Calculations on strontium magnesium antimonide (Sr2Mg2Sb3) (space group C2/m, no. 12) with r²SCAN+rVV10 yield a V/N of 31 Å3/atom. With r²SCAN+rVV10, we obtain for Mg2TaN2 (space group P-3m1) a shear modulus of 83 GPa and an elastic modulus (E) of 210 GPa. Calculations on CsAlTe2 (space group I4/mcm) with r²SCAN+rVV10 yield a shear modulus of 12.9 GPa and an elastic modulus (E) of 32.1 GPa. Calculations on titanium vanadium molybdenum carbide (Ti2VMo2C4) (space group P-3m1, no. 164) with PBEsol yield a crystallographic density Dx of 6.89 g/cc, a decomposition energy (negative if stable) of 42 meV/atom and a Fermi-level density of states of 0.45 per eV per atom. With Boltzmann equation in r²SCAN, we obtain for AlSiCN (space group R3m, no. 160) (temperature: 300, grain: 20) a κl,avg (300 K, phonon BTE, r2SCAN) of 259.26 W/mK, a minimum principal component of κph(300 K) from the BTE at the r²SCAN level of 226.64 W/mK, a κL,max/κL,min at 300 K (r2SCAN, BTE) of 1.22, an average frequency-normalised phonon linewidth at 300 K (Boltzmann transport, r2SCAN) of 0.17 %, a fractional contribution of intermode tunnelling to κph at T = 300 K from the phonon Boltzmann equation in r2SCAN of 0.22 % and a r²SCAN κl,avg at T = 300 K and grain size d = 20 nm of 32.1 W/mK. Calculations on Ga2V3O8 (space group C2/c) with r²SCAN+U (remark: the magnetic order is undecided) yield a net magnetization of 0.1 μB/atom. With r2SCAN, we obtain for bismuth magnesium aluminum sulfide (BiMgAlS4) (space group P4/nnc, no. 126) a net magnetization of 0.0 μB/atom. Calculations on scandium cobalt germanide (ScCoGe) (space group P-62m, no. 189) with r2SCAN yield a bulk modulus B of 117 GPa. Calculations on a (11-21) slab of Ba-Pd compound BaPd5 (space group P6/mmm, no. 191) with r2SCAN yield a surface energy per unit area of 1.2 J/m². Calculations on platinum selenide (PtSe2) (space group R-3m, no. 166) with HSE06+D3 yield a theoretical smallest direct gap of 1.22 eV, a theoretical Eg^SOC of 0.31 eV, a crystallographic density Dx of 9.24 g/cc and a decomposition energy (negative if stable) of 44 meV/atom. In the lab, PtSe2 (1T, P-3m1) shows a band gap of 0.62 eV (film, bilayer, scanning tunneling spectroscopy). In the lab, PtSe2 (P-3m1) shows a density of 9.53 g/cm³. Calculations on copper niobium oxide (CuNbO3) (space group R3c, no. 161) with r2SCAN yield a crystallographic density Dx of 6.12 g/cc, a decomposition energy (negative if stable) of 79 meV/atom and a cohesive energy per atom of 5.87 eV per atom. Calculations on scandium ruthenium germanide (ScRu2Ge) (space group Fm-3m, no. 225) with r2SCAN yield a ΔHf of -0.6 eV per atom.